We ran PET-OMat-S (machine-learned potential) on CaAs2 [P21/m] and found that its G_VRH is 28.23 GPa, its Young's modulus (Voigt–Reuss–Hill average) is 69.99 GPa, its Hill-averaged Poisson ratio is 0.240, its polycrystalline longitudinal sound velocity is 4.270 km s⁻¹, its shear sound speed (polycrystalline) is 2.499 km s⁻¹ and its θ_D from the mean sound velocity is 289.0 K.
When AgGa2InLa [Imm2] is calculated with PET-OMAD-S (machine-learned potential), the G_VRH is 29.43 GPa, the Young's modulus (Voigt–Reuss–Hill average) is 77.58 GPa, the Hill-averaged Poisson ratio is 0.318, the polycrystalline longitudinal sound velocity is 3.784 km s⁻¹, the shear sound speed (polycrystalline) is 1.955 km s⁻¹ and the θ_D from the mean sound velocity is 233.9 K.
When Al4As2PSb [P-42m] is calculated with PET-OMat-S (machine-learned potential), the G_VRH is 36.21 GPa, the Young's modulus (Voigt–Reuss–Hill average) is 91.40 GPa, the elastic stiffness coefficient c11 is 96.69 GPa, the elastic stiffness coefficient c12 is 47.09 GPa, the elastic stiffness coefficient c13 is 47.82 GPa and the elastic stiffness coefficient c33 is 97.32 GPa.
When AgAuInY [F-43m] is calculated with PET-OMat-S (machine-learned potential), the G_VRH is 19.72 GPa, the Young's modulus (Voigt–Reuss–Hill average) is 54.71 GPa, the elastic stiffness coefficient c11 is 90.27 GPa, the elastic stiffness coefficient c12 is 75.94 GPa, the elastic stiffness coefficient c44 is 37.72 GPa and the Hill-averaged Poisson ratio is 0.387.
We ran SevenNet-l3i5 (machine-learned potential) on Au3Fe [I4/mmm] and found that its G_VRH is 28.51 GPa, its Young's modulus (Voigt–Reuss–Hill average) is 80.29 GPa, its elastic stiffness coefficient c11 is 162.0 GPa, its elastic stiffness coefficient c12 is 121.7 GPa, its elastic stiffness coefficient c13 is 146.4 GPa and its elastic stiffness coefficient c33 is 202.9 GPa.
We ran PET-OMat-S (machine-learned potential) on Al3Ir4W [P4/mmm] and found that its G_VRH is 138.5 GPa, its Young's modulus (Voigt–Reuss–Hill average) is 351.1 GPa, its elastic stiffness coefficient c11 is 478.5 GPa, its elastic stiffness coefficient c12 is 112.0 GPa, its elastic stiffness coefficient c13 is 187.8 GPa and its elastic stiffness coefficient c33 is 342.3 GPa.
We ran PET-MAD-S 1.6+D3(BJ) (machine-learned potential) on BiBrCaSr [R3m] and found that its G_VRH is 14.50 GPa, its Young's modulus (Voigt–Reuss–Hill average) is 36.47 GPa, its elastic stiffness coefficient c11 is 45.14 GPa, its elastic stiffness coefficient c12 is 18.14 GPa, its elastic stiffness coefficient c13 is 14.91 GPa and its elastic stiffness coefficient c33 is 40.34 GPa.
We ran PET-OMat-S (machine-learned potential) on K5PS [P4/mmm] and found that its G_VRH is 10.15 GPa, its Young's modulus (Voigt–Reuss–Hill average) is 25.19 GPa, its elastic stiffness coefficient c11 is 32.55 GPa, its elastic stiffness coefficient c12 is 6.66 GPa, its elastic stiffness coefficient c13 is 10.96 GPa and its elastic stiffness coefficient c33 is 24.31 GPa.
When Cd3ZnSeTe3 [R3m] is calculated with Stillinger-Weber (force field), the G_VRH is 23.21 GPa, the Young's modulus (Voigt–Reuss–Hill average) is 60.14 GPa, the elastic stiffness coefficient c11 is 82.38 GPa, the elastic stiffness coefficient c12 is 33.68 GPa, the elastic stiffness coefficient c13 is 30.81 GPa and the elastic stiffness coefficient c33 is 85.82 GPa.
When TiRuRhAl [P4mm] is calculated with DFT (PBEsol), the G_VRH is 108.2 GPa, the Young's modulus (Voigt–Reuss–Hill average) is 279.2 GPa, the elastic stiffness coefficient c11 is 348.3 GPa, the elastic stiffness coefficient c12 is 177.6 GPa, the elastic stiffness coefficient c13 is 135.3 GPa and the elastic stiffness coefficient c33 is 400.6 GPa.
When Cu3Au-type TiZn3 is calculated with PET-OMAD-S (machine-learned potential), the G_VRH is 49.04 GPa, the Young's modulus (Voigt–Reuss–Hill average) is 125.0 GPa, the elastic stiffness coefficient c11 is 126.3 GPa, the elastic stiffness coefficient c12 is 75.54 GPa, the elastic stiffness coefficient c44 is 76.04 GPa and the highest zone-center phonon frequency of the computed cell is 252.3 cm-1.
We ran PET-OMAD-S (machine-learned potential) on Sr2CaPbS4 [P2/m] and found that its G_VRH is 31.80 GPa, its Young's modulus (Voigt–Reuss–Hill average) is 79.68 GPa, its Hill-averaged Poisson ratio is 0.253, its polycrystalline longitudinal sound velocity is 4.625 km s⁻¹, its shear sound speed (polycrystalline) is 2.660 km s⁻¹ and its θ_D from the mean sound velocity is 299.1 K.
When ClI5SnZr [P1] is calculated with PET-OMAD-S (machine-learned potential), the G_VRH is 8.57 GPa, the Young's modulus (Voigt–Reuss–Hill average) is 21.19 GPa, the highest zone-center phonon frequency of the computed cell is 314.4 cm-1, the alloy formation enthalpy from the R-3 parent compounds SnZrCl6 and SnZrI6 is 2.115 meV/atom, the Hill-averaged Poisson ratio is 0.237 and the polycrystalline longitudinal sound velocity is 2.254 km s⁻¹.
When AsLaO6Pt [P312] is calculated with MACE-MPA-0 (machine-learned potential), the G_VRH is 55.20 GPa, the Young's modulus (Voigt–Reuss–Hill average) is 146.9 GPa, the elastic stiffness coefficient c11 is 251.9 GPa, the elastic stiffness coefficient c12 is 124.0 GPa, the elastic stiffness coefficient c13 is 96.74 GPa and the elastic stiffness coefficient c33 is 185.2 GPa.
When ZrTi3Fe2Al6 [R3m] is calculated with PET-OMat-S (machine-learned potential), the G_VRH is 73.80 GPa, the Young's modulus (Voigt–Reuss–Hill average) is 184.1 GPa, the highest zone-center phonon frequency of the computed cell is 506.3 cm-1, the alloy formation enthalpy from the R-3m parent compounds Zr2FeAl3 and Ti2FeAl3 is 4.592 meV/atom, the Hill-averaged Poisson ratio is 0.247 and the polycrystalline longitudinal sound velocity is 6.966 km s⁻¹.
We ran DFT (PBEsol) on Mg5CdHfO8 [Immm] and found that its G_VRH is 79.30 GPa, its Young's modulus (Voigt–Reuss–Hill average) is 197.5 GPa, its highest zone-center phonon frequency of the computed cell is 650.7 cm-1, its alloy formation enthalpy from the Fm-3m parent compounds Mg6HfO8 and Cd6HfO8 is 26.65 meV/atom, its Hill-averaged Poisson ratio is 0.245 and its polycrystalline longitudinal sound velocity is 6.594 km s⁻¹.
When Ga4Al2PSb5 [P3m1] is calculated with DFT (PBEsol), the G_VRH is 31.23 GPa, the Young's modulus (Voigt–Reuss–Hill average) is 79.03 GPa, the elastic stiffness coefficient c11 is 101.4 GPa, the elastic stiffness coefficient c12 is 38.83 GPa, the elastic stiffness coefficient c13 is 26.02 GPa and the elastic stiffness coefficient c33 is 120.3 GPa.
When AsCa2Cs2P [P4mm] is calculated with PET-OMAD-S (machine-learned potential), the G_VRH is 11.79 GPa, the Young's modulus (Voigt–Reuss–Hill average) is 30.14 GPa, the elastic stiffness coefficient c11 is 45.46 GPa, the elastic stiffness coefficient c12 is 10.18 GPa, the elastic stiffness coefficient c13 is 14.41 GPa and the elastic stiffness coefficient c33 is 35.39 GPa.
We ran PET-OMat-S (machine-learned potential) on Zr4InAl [P-6m2] and found that its G_VRH is 49.85 GPa, its Young's modulus (Voigt–Reuss–Hill average) is 128.1 GPa, its elastic stiffness coefficient c11 is 169.8 GPa, its elastic stiffness coefficient c12 is 89.46 GPa, its elastic stiffness coefficient c13 is 46.98 GPa and its elastic stiffness coefficient c33 is 189.8 GPa.
When As2PSb3Sc6 [C2/m] is calculated with MACE-MPA-0 (machine-learned potential), the G_VRH is 44.00 GPa, the Young's modulus (Voigt–Reuss–Hill average) is 110.2 GPa, the Hill-averaged Poisson ratio is 0.253, the polycrystalline longitudinal sound velocity is 5.161 km s⁻¹, the shear sound speed (polycrystalline) is 2.969 km s⁻¹ and the θ_D from the mean sound velocity is 347.1 K.
When As2Ga3InSb2 [Amm2] is calculated with PET-OMAD-S (machine-learned potential), the G_VRH is 28.83 GPa, the Young's modulus (Voigt–Reuss–Hill average) is 73.12 GPa, the Hill-averaged Poisson ratio is 0.268, the H_V (empirical estimate) is 4.354 GPa, the polycrystalline longitudinal sound velocity is 4.060 km s⁻¹ and the shear sound speed (polycrystalline) is 2.286 km s⁻¹.
We ran SevenNet-0 (machine-learned potential) on CN5NbTi5 [P3m1] and found that its G_VRH is 128.4 GPa, its Young's modulus (Voigt–Reuss–Hill average) is 334.4 GPa, its elastic stiffness coefficient c11 is 448.7 GPa, its elastic stiffness coefficient c12 is 183.3 GPa, its elastic stiffness coefficient c13 is 219.9 GPa and its elastic stiffness coefficient c33 is 389.0 GPa.
We ran PET-MAD-S 1.6 (machine-learned potential) on Cu7Te [Fm-3m] and found that its G_VRH is 37.14 GPa, its Young's modulus (Voigt–Reuss–Hill average) is 100.8 GPa, its elastic stiffness coefficient c11 is 142.5 GPa, its elastic stiffness coefficient c12 is 104.2 GPa, its elastic stiffness coefficient c44 is 57.75 GPa and its Hill-averaged Poisson ratio is 0.356.
When γ-copper monoiodide (pressurized to 2 GPa) is calculated with PET-OMAD-S (machine-learned potential), the G_VRH is 14.29 GPa, the Young's modulus (Voigt–Reuss–Hill average) is 39.64 GPa, the elastic stiffness coefficient c11 is 68.47 GPa, the elastic stiffness coefficient c12 is 53.20 GPa, the elastic stiffness coefficient c44 is 21.72 GPa and the Hill-averaged Poisson ratio is 0.387. In the lab, CuI (sphalerite, F-43m) at ambient pressure shows a C11 of 45.1 GPa, a C12 of 30.7 GPa and a C44 of 18.2 GPa.